First-principles data

[rev-vdW-DF2] reaction Ru(CH3)Cp(CO)2* → RuCp(CO)2* + CH3* on Ru(0001) precovered with 6.3 CH3 per nm², simulation cell of 1.59 nm² in the surface plane (remark: this method missed its lab check on clean surfaces' barriers; the layer rearranges into a higher form than its reference, and a lower one may exist; the search may have missed a lower arrangement of the layer): E_a from the adsorbed reactant = 0.80 eV, difference in gas-referenced transition-state energy between the covered and clean surfaces (covered − clean) = 1.98 eV
[r2SCAN+rVV10//rev-vdW-DF2] surface step Ir(acac)3* → Ir(CH3C(O)CC(CH3)O)(acac)2* + H* on a slab of Ir(211) carrying 2.2 preadsorbed B atoms per nm², 1.82 nm² cell, acac: acetylacetonate (remark: the same calculation in rev-vdW-DF2 missed its lab check on clean surfaces' barriers): E_a from the adsorbed reactant = 1.13 eV, E_TS relative to the gas-phase reactant = -2.59 eV
[rev-vdW-DF2] the reaction Rh(C2H4)2(Cp)* → Rh(C2H4)(Cp)* + C2H4* on Rh(211) precovered with 7.9 NH per nm², 1.78 nm² cell (remark: this method missed its lab check on clean surfaces' barriers; the layer rearranges into a higher form than its reference, and a lower one may exist): E_a from the adsorbed reactant = 0.94 eV